Calculated properties

1. monoclinic RbBeCl3 (space group C2/m, #12), Ba-on-Rb substitution, 1 of 6 replaced: MS-PBEl M_tot per cell 1.002 Bohr magnetons, highest spin moment of any atom 0.111 Bohr magnetons